Calculated properties

| compound | system | functional | remark | energy of the proposed path's top less that on the clean surface, both relative to the gas [eV] |
|---|---|---|---|---|
| reaction Ru(CO)2* → Ru(CO)* + CO* on Ru/Si-terminated CsCl-type RuSi(110) precovered with 8.2 SiCl per nm² | slab area 0.97 × 10⁻¹⁴ cm² per cell | RPBE//rev-vdW-DF2 | the layer has a lower arrangement that the search missed; the barrier may be too high, as the path starts above the reactants' lowest state; the surface itself rearranges; the layer rearranges into a higher form than its reference, and a lower one may exist; the search may have missed a lower arrangement of the layer; the layer is metastable; no saddle was found on the path | 1.18 |
| reaction Ir(C2H4)2(Cp)* → Ir(C2H4)(Cp)* + C2H4* on Ir(111) precovered with 1.2 (Cp) per nm² | slab area 1.61 × 10⁻¹⁴ cm² per cell | r2SCAN+rVV10//rev-vdW-DF2 | the same calculation in rev-vdW-DF2 missed its lab check on clean surfaces' barriers; no saddle was found on the path; it binds differently on the clean surface; the clean surface's value is doubtful | 0.60 |